First-principles data

Compound, Space group, System, Theory, Average distance d_avg from Al to the 4 nearest atoms [angstrom], Average distance d_avg from In to the 4 nearest atoms [angstrom]
monoclinic Ga2AlInPAs3, Pm, 1/1 superlattice, HSE06, 2.437, 2.588